Task: estimate the DFT (r2SCAN) result for Al3NiSiN5 (space group R3m, #160).
Answer: cell volume per atom 10.7 Å^3/atom

Task: estimate the DFT (r2SCAN) result for Al3OF7 (space group R3, #146).
Answer: cell volume per atom 10.2 Å^3/atom

Q: What does DFT (r2SCAN) give for CuNiSi2 (space group Pmmn, #59)?
A: The cell volume per atom is 12.6 Å^3/atom.

Q: What does DFT (r2SCAN) give for CuRhRaH6 (space group P63/m, #176)?
A: The cell volume per atom is 11.5 Å^3/atom.

Task: estimate the DFT (r2SCAN) result for BaFeTe3 (space group P-1).
Answer: cell volume per atom 35.3 Å^3/atom

Q: What does DFT (r2SCAN) give for MgBO2F (space group Pbca, #61)?
A: The cell volume per atom is 8.6 Å^3/atom.

Q: What does DFT (r2SCAN) give for Sc8CrCo15 (space group R-3m)?
A: The cell volume per atom is 13.9 Å^3/atom.

Q: What does HSE06+D3 give for (C2H5ON)(As4O6) (space group P-1, #2)?
A: The cell volume per atom is 13.7 Å^3/atom.

Task: estimate the r2SCAN+rVV10 result for C3Sb4 (space group P6/m, #175).
Answer: cell volume per atom 22.1 Å^3/atom

Task: estimate the r2SCAN+rVV10 result for FeGeS2 (space group P-1, #2).
Answer: cell volume per atom 16.0 Å^3/atom

Task: estimate the r2SCAN+U result for VCo2O4 (space group Pmn21, #31).
Answer: cell volume per atom 10.6 Å^3/atom

Task: estimate the DFT (r2SCAN) result for In2O (space group Imma).
Answer: cell volume per atom 22.4 Å^3/atom

Task: estimate the DFT (r2SCAN) result for Ga3MoZr (space group I4/m, #87) (no spin).
Answer: cell volume per atom 16.6 Å^3/atom

Q: What does r2SCAN+rVV10 give for HoCCl6 (space group P-1)?
A: The cell volume per atom is 26.6 Å^3/atom.

Q: What does r2SCAN+rVV10 give for Fe2CuGeC2O4F12 (space group P-1, #2)?
A: The cell volume per atom is 12.9 Å^3/atom.

Task: estimate the r2SCAN+rVV10 result for Mo2SnSe5 (space group P1, #1).
Answer: cell volume per atom 22.7 Å^3/atom

Task: estimate the r2SCAN+rVV10 result for Ga(CO3)F (space group I4/m).
Answer: cell volume per atom 12.8 Å^3/atom

Q: What does r2SCAN+rVV10 give for Ca3LaAs3 (space group R3c)?
A: The cell volume per atom is 26.1 Å^3/atom.

Q: What does DFT (r2SCAN) give for NbMg3O5 (space group P1, #1)?
A: The cell volume per atom is 10.3 Å^3/atom.

Q: What does DFT (r2SCAN) give for Ti3Y2B2 (space group Pmmn, #59)?
A: The cell volume per atom is 17.2 Å^3/atom.

Task: estimate the r2SCAN+rVV10 result for CrGaGeS5 (space group Pmn21, #31).
Answer: cell volume per atom 21.8 Å^3/atom

Q: What does DFT (r2SCAN) give for NaSrGeRuO6 (space group P4/nmm)?
A: The cell volume per atom is 11.1 Å^3/atom.

Q: What does r2SCAN+rVV10 give for NiCo2Fe3 (space group P-3m1, #164)?
A: The cell volume per atom is 11.3 Å^3/atom.

Q: What does r2SCAN+rVV10 give for Rh2PtSe5 (space group C2/m, #12)?
A: The cell volume per atom is 19.2 Å^3/atom.